Simulation summary

CoO8P2Ti (No. 2) by r²SCAN+U and HSE06 -> position of the strongest infrared absorption band 989 cm⁻¹, integrated IR intensity (strongest peak) 2376 km/mol, total infrared absorption intensity 12308 km/mol, highest infrared-active longitudinal optical mode frequency 1300 cm⁻¹
DyMoO4F (P21/c) by DFT (r2SCAN) -> position of the strongest infrared absorption band 732 cm⁻¹, integrated IR intensity (strongest peak) 1236 km/mol, total infrared absorption intensity 5022 km/mol, highest infrared-active longitudinal optical mode frequency 995 cm⁻¹